- intermetallic Pu2Pd2In(101) surface in No. 127, 5.2 Å film: PET-OMat-S (machine-learned potential) (remark: not the ground state) E_surf 1.00 J/m2
- CuC4N3 in No. 46: SevenNet-0+D3(BJ) (machine-learned potential) (remark: doubtful: it relaxed to a cell whose proportions differ from the given one's by over 8%) mean atomic volume 14.2 A^3/atom
- RbPbTlBr6 in P312, (11-20) surface, 7.5 Å film: PBEsol+D3(BJ) (remark: doubtful: it includes the strain energy of another functional's geometry) E_surf 0.20 J/m2
- barium indium germanide BaInGe in No. 156, (11-20) facet, 6.8 Å film: DFT-PBEsol E_surf 0.69 J/m2
- Ru2FeAl in P4/mmm: DFT (r2SCAN) electronic DOS in a window of about ±0.4 eV centered on the Fermi energy 0.589 states/eV per atom, spin polarization near the Fermi level 16.22 %, highest spin magnetic moment among all atomic sites 2.911 μB
- intermetallic HfRh6Ga in No. 123: DFT (r2SCAN) cell length a 5.485 angstrom, c 3.838 angstrom
- Sr8ZnBi5 in I-4: hybrid DFT (HSE06) electronic DOS in a window of about ±0.4 eV centered on the Fermi energy 0.349 states/eV per atom
- ordered Hf0.5Ti2.5Si2 in No. 83: PET-MAD-S 1.6 (machine-learned potential) E_form -0.81 eV per atom
- intermetallic Ba5Rh2Au in No. 69, neutral rhodium self-interstitial, 32-atom cell: r²SCAN+SOC electronic DOS in a window of about ±0.4 eV centered on the Fermi energy 0.627 states/eV per atom
- Ca5Pb3 in P63/mcm, (10-11) surface, 10.4 Å film: DFT (r2SCAN) EA 2.77 eV
- strontium cobalt platinum oxide Sr3CoPtO6 in No. 167, aluminum incorporated on the platinum sublattice, 1 in 4: DFT (r2SCAN) cell length a 9.587 angstrom, c 11.07 angstrom, average distance from the dopant site to its 6 nearest neighbors 1.936 angstrom, change in average atomic volume -1.364 %
- SnGe2SiO8 in P2/m, neutral Ge vacancy, 48-atom cell: hybrid DFT (HSE06) calculated largest eigenvalue gap in the neighborhood of the Fermi level 1.769 eV, calculated gap between the highest occupied and lowest unoccupied levels 0.269 eV, total magnetization of the cell 4 μB, highest spin magnetic moment among all atomic sites 0.786 μB
- intermetallic CoPt in No. 129: PET-OMat-S (machine-learned potential) bulk modulus K 208 GPa
- strontium yttrium telluride Sr4YTe5 in No. 87, (110) facet, 14.5 Å film: DFT-PBEsol E_surf 0.52 J/m2
- ScTiPd3Au4 in Cm: hybrid DFT (HSE06) mean atomic volume 16.4 A^3/atom
- hafnium ruthenium carbide HfRu3C in No. 221, scandium incorporated on the hafnium sublattice, 1 in 8: DFT-PBEsol substitution energy E_sub 0.20 eV
- zirconium tin sulfide Zr4SnS8 in No. 166, neutral zirconium self-interstitial, 26-atom cell, from the pure elements: optB88-vdW (remark: doubtful: it includes the strain energy of another functional's geometry) defect formation energy -0.95 eV
- PbSnTe2 in Amm2, sheet, 1 layer: r²SCAN+rVV10 (remark: doubtful) ionization energy 4.17 eV
- intermetallic FePd2Ni6(010) surface in No. 12, 3.6 Å film: HSE03 magnetization M 1.10 μ_B/atom
- sodium silver chloride Na2AgCl3 in No. 71: HSEsol calculated bandgap 3.80 eV
- lead tin sulfide Pb3SnS4 in No. 11: DFT (r2SCAN) cell length a 7.340 angstrom, length of lattice vector b 4.196 angstrom, c 13.96 angstrom
- Zr5AgIn4 in P4/mmm: MACE-MPA-0 (machine-learned potential) E_form -0.27 eV per atom
- magnesium molybdenum nitride Mg3MoN4 in No. 12, (110) facet, 11.2 Å film: DFT (r2SCAN) EA 2.51 eV
- cesium potassium iodide Cs2KI3 in No. 164, (11-20) facet, 10.5 Å film: DFT (r2SCAN) EA 1.28 eV